Calculated properties

When Hf3SiO (Cmcm) (at 3 GPa) is calculated with r²SCAN, the maximum first-shell Si–neighbour separation r_max is 2.773 Å and the volume change is -1.631 %.